First-principles data

Q: What does DD-PBE0 + transition-state theory with r2SCAN prefactors give for H at an interstitial site in amorphous Ga-Zn oxide (Ga:Zn = 1:2 at. ratio) (156-atom supercell, sample 5) (remark: a learned potential made the glass; the activation energy is too high, to judge by measurements)?
A: The lg(D_0 / cm² s⁻¹), charge state +1, Arrhenius fit over 100–400 °C is -1.9.

Task: estimate the DFT-HSE06 result for an interstitial H atom close to the interface of HfO2/SiO2 with Si0.75Ge0.25(001) pseudomorphically strained to Si (3.7 Å into the Si0.75Ge0.25 from interface 1, the upper (001) face of Si0.75Ge0.25 against SiO2, bonded to 2 Si at charge +1, bonded to 1 Si at charge -1) (remark: one site in one model; this method missed its lab check).
Answer: effective correlation energy U for defect charge q = 0 0.02 eV

Q: What does r2SCAN on r2SCAN+rVV10 geometries give for a surface O atom (bonded to 2 Hf; 0.1 Å below the adsorbate-free surface's top heavy atom) beside intact adsorbed RuCp2 on bare monoclinic HfO2(001) (coverage 0.95 per nm²) (remark: the surface is metastable, as it has a lower form; a bond of the surface opens)?
A: The ground-state partial charge on O from Bader analysis is -1.24 e and the O Bader charge (core-hole state, incl. hole charge) is -0.74 e.

Q: What does harmonic transition-state theory on r2SCAN+rVV10//rev-vdW-DF2 give for *Ti(CH3)Cl3 → *TiCl3 + *CH3 on the Al-terminated (110) facet of Al3Ti (remark: the same calculation in rev-vdW-DF2 missed its lab check on barriers; the program warned about an electronic state)?
A: The log10(k_f/s⁻¹) at 200 °C is 7.9, the log10(k_f/s⁻¹) at 300 °C is 9.0, the log10(k_f/s⁻¹) at 400 °C is 9.8 and the log10 of the reactive uptake coefficient per gas-surface collision at T = 300 °C is 0.0.

Task: estimate the r2SCAN+rVV10 on r2SCAN geometries result for cleavage through a sheet of interstitial H in the (0001) plane of Ru (P63/mmc) (5.26 H per nm² or 1 per 3 primitive cells of the plane, neutral cell, cut between atomic planes 2.13 Å apart) (remark: not checked against measurements).
Answer: relaxed work of separation W_sep (both surfaces combined) 5.65 J m⁻²

Task: estimate the DFT-HSE06 result for Fe on Sn's site in rutile SnO2 (P42/mnm) (in its lowest form at each charge) (remark: the supercell may bias an open shell's anisotropy; not checked against measurements).
Answer: lowest eigenvalue of the elastic dipole tensor in charge state -1, with the Fermi level at the VBM (positive for lattice expansion) -4.7 eV, middle eigenvalue of the elastic dipole tensor, charge state -1, E_F at the valence band maximum (positive for lattice expansion) -3.4 eV and maximum principal elastic dipole, charge -1, E_F − E_VBM = 0 (positive for expansion) -1.0 eV

Q: What does rev-vdW-DF2 give for an adsorbed Ni atom on an isolated WS2 monolayer (2H polytype) with both in-plane lattice constants expanded by 2% (remark: not checked against measurements)?
A: The formation enthalpy of the neutral defect with respect to fcc Ni is 1.63 eV.

Task: estimate the r2SCAN molecular dynamics result for one impact of a neutral 25 eV Ar atom on β-Si3N4(0001) with 6.0 NH2 and 6.0 NH per nm², after adding 5.3 HCl per nm² (incident along the normal, on a line that passes 1.56 Å from Cl 2.5 Å above the top and 0.60 Å from H 0.7 Å above the top, slab at 0 K, depths below the host's highest atom, negative above it) (remark: one trajectory, not a mean).
Answer: instantaneous depth of the bombarding particle 426.2 fs into the trajectory -5.20 angstrom

Q: What does RPBE//rev-vdW-DF2 give for the reaction (MeCp)* → cyclo[C(CH2)CHCHCHCH]* + H* on Si-terminated HfSi(210) (axes b < c < a) (remark: not checked against measurements)?
A: The energy of reaction with all species adsorbed separately is 0.50 eV.

Task: estimate the HSE06 on r2SCAN geometries result for an O atom (bonded to 3 In and 1 Ga; 3.19 Å from the defect) at an O vacancy holding two H (charge 0; as two H on metals; the missing O was bonded to 2 In and 1 Ga; nearest metals In at 1.8 Å, In at 2.1 Å, Ga at 2.9 Å, In at 3.2 Å and In at 3.5 Å) in amorphous mixed oxide of indium, gallium and zinc in the atomic proportions 10:1:1 (remark: such values missed their lab check; a learned potential made the glass; the sign means little, as η is near 1).
Answer: C_Q (e²qQ/h) of ¹⁷O -4.44 MHz

Q: What does RPBE on r2SCAN geometries give for an extra Zn atom in amorphous Ta4N (relaxed from the largest voids, mean over sites) (remark: the same calculation in r2SCAN missed its lab check; a learned potential made the glass; single hops understate the barrier to diffusion)?
A: The minimum single-hop barrier is 2.24 eV and the solution energy at the easiest hop's saddle against bulk Zn is 2.22 eV.

Q: What does optB88-vdW//rev-vdW-DF2 give for the dissociation of adsorbed CHCHN into adsorbed HCN and CH on Ni/Si-terminated NiSi(010) (lattice parameters b < a < c) (remark: not checked against measurements)?
A: The energy of reaction with all species adsorbed separately is 0.20 eV.